1. gaseous Mo(EtCp)2H⁺, triplet, cation of: bis(ethylcyclopentadienyl)hydridomolybdenum: ωB97X-D3(BJ) (remark: a ground state's spin is unsure) smallest molybdenum–carbon internuclear separation (central atom to ligand) 2.294 Å, longest Mo–C distance from the central atom to a ligand 2.332 Å, distance from central Mo to ligand H 1.676 Å, EtCp-Mo-EtCp angle 156 degrees, EtCp-Mo-H angle 102 degrees
2. gaseous MoCp2H, name: bis(cyclopentadienyl)hydridomolybdenum: ωB97X-D3(BJ) smallest molybdenum–carbon internuclear separation (central atom to ligand) 2.225 Å, longest Mo–C distance from the central atom to a ligand 2.344 Å, distance from central Mo to ligand H 1.679 Å, θ(Cp-Mo-Cp) 160 deg, Cp(centroid)–Mo–H 100 deg
3. gaseous Mo(C4H6)(CO)4, C4H6: butadiene: PBE0-D3(BJ) d_min(Mo-C), central atom to ligand 1.988 Å, longest Mo–C coordination distance at the Mo center 2.425 Å, q_IAO of the central Mo 0.39 e, q_Bader(Mo), central atom 1.30 e
4. gaseous MoCp(CO)2⁻, singlet, anion of: dicarbonyl(cyclopentadienyl)molybdenum: ωB97X-D3(BJ) smallest molybdenum–carbon internuclear separation (central atom to ligand) 1.909 Å, longest Mo–C distance from the central atom to a ligand 2.449 Å, bond angle ∠(C–Mo–C) 88 deg, C–Mo–Cp bond angle 123 deg
5. gaseous Mo(CO)4(PMe3)⁻, doublet, anion of: tetracarbonyl(trimethylphosphine)molybdenum: ωB97X-D3(BJ) smallest molybdenum–carbon internuclear separation (central atom to ligand) 1.921 Å, longest Mo–C distance from the central atom to a ligand 2.017 Å, R_Mo–P 2.417 Å, minimum bond angle θ(C–Mo–C) 91 deg, largest carbon–molybdenum–carbon bond angle 164 deg, smallest ∠(C–Mo–P) 87 deg
6. gaseous Mo(EtCp)2H, name: bis(ethylcyclopentadienyl)hydridomolybdenum: ωB97X-D3(BJ) smallest molybdenum–carbon internuclear separation (central atom to ligand) 2.220 Å, longest Mo–C distance from the central atom to a ligand 2.359 Å, distance from central Mo to ligand H 1.676 Å, EtCp-Mo-EtCp angle 160 degrees, EtCp-Mo-H angle 100 degrees
7. gaseous MoCp2H2⁻, doublet, anion of: bis(cyclopentadienyl)dihydridomolybdenum: ωB97X-D3(BJ) (remark: the ion is at best metastable) smallest molybdenum–carbon internuclear separation (central atom to ligand) 2.183 Å, longest Mo–C distance from the central atom to a ligand 2.782 Å, distance from central Mo to ligand H 1.714 Å, θ(Cp-Mo-Cp) 130 deg, minimum Cp–Mo–H angle 108 deg, maximum Cp–Mo–H angle 111 deg
8. gaseous Mo(cod)(CO)4⁻, doublet, anion of: tetracarbonyl(1,5-cyclooctadiene)molybdenum: ωB97X-D3(BJ) smallest molybdenum–carbon internuclear separation (central atom to ligand) 1.963 Å, longest Mo–C distance from the central atom to a ligand 2.354 Å, minimum bond angle θ(C–Mo–C) 77 deg, largest carbon–molybdenum–carbon bond angle 162 deg, smallest C-Mo-cod angle 96 degrees, largest C-Mo-cod angle 135 degrees
9. gaseous Mo(CO)4(NMe3), name: tetracarbonyl(trimethylamine)molybdenum: ωB97X-D3(BJ) smallest molybdenum–carbon internuclear separation (central atom to ligand) 1.921 Å, longest Mo–C distance from the central atom to a ligand 2.039 Å, R_Mo–N 2.313 Å, minimum bond angle θ(C–Mo–C) 86 deg, largest carbon–molybdenum–carbon bond angle 170 deg, smallest ∠(C–Mo–N) 94 deg
10. gaseous Mo(iPr)F5⁺, doublet, in loosely held pieces, cation of: pentafluoro(isopropyl)molybdenum: ωB97X-D3(BJ) (remark: DFT may falsely share the charge between the ion's pieces) distance between the closest pair of molybdenum and carbon atoms 3.385 Å, distance between the closest pair of molybdenum and fluorine atoms 1.774 Å
11. gaseous MoCp2F⁺, singlet, cation of: bis(cyclopentadienyl)fluoromolybdenum: ωB97X-D3(BJ) smallest molybdenum–carbon internuclear separation (central atom to ligand) 2.270 Å, longest Mo–C distance from the central atom to a ligand 2.339 Å, R_Mo–F 1.864 Å, θ(Cp-Mo-Cp) 139 deg, Cp(centroid)–Mo–F 110 deg
12. gaseous MoCp(OH)2⁺, singlet, cation of: (cyclopentadienyl)dihydroxomolybdenum: ωB97X-D3(BJ) (remark: a ground state's spin is unsure) smallest molybdenum–carbon internuclear separation (central atom to ligand) 2.256 Å, longest Mo–C distance from the central atom to a ligand 2.334 Å, distance from central Mo to ligand O 1.806 Å, minimum Cp–Mo–O angle 117 deg, maximum Cp–Mo–O angle 121 deg, bond angle ∠(O–Mo–O) 122 deg
13. gaseous Mo(cod)(CO)2, name: dicarbonyl(1,5-cyclooctadiene)molybdenum: ωB97X-D3(BJ) smallest molybdenum–carbon internuclear separation (central atom to ligand) 1.933 Å, longest Mo–C distance from the central atom to a ligand 2.355 Å, bond angle ∠(C–Mo–C) 85 deg, smallest C-Mo-cod angle 95 degrees, largest C-Mo-cod angle 137 degrees
14. gaseous Mo(C4H6), name: (butadiene)molybdenum: ωB97X-D3(BJ) (remark: a ground state's spin is unsure) smallest molybdenum–carbon internuclear separation (central atom to ligand) 2.097 Å, longest Mo–C distance from the central atom to a ligand 2.134 Å
15. gaseous Mo(C2Me2)(CO)4⁺, doublet, cation of: (2-butyne)tetracarbonylmolybdenum: ωB97X-D3(BJ) smallest molybdenum–carbon internuclear separation (central atom to ligand) 2.063 Å, longest Mo–C distance from the central atom to a ligand 2.095 Å, minimum bond angle θ(C–Mo–C) 87 deg, largest carbon–molybdenum–carbon bond angle 171 deg, smallest C-Mo-C2Me2 angle 94 degrees, largest C-Mo-C2Me2 angle 127 degrees
16. gaseous Mo(CO)4(PF3)⁺, doublet, cation of: tetracarbonyl(trifluorophosphine)molybdenum: ωB97X-D3(BJ) smallest molybdenum–carbon internuclear separation (central atom to ligand) 2.010 Å, longest Mo–C distance from the central atom to a ligand 2.124 Å, R_Mo–P 2.406 Å, minimum bond angle θ(C–Mo–C) 85 deg, largest carbon–molybdenum–carbon bond angle 179 deg, smallest ∠(C–Mo–P) 85 deg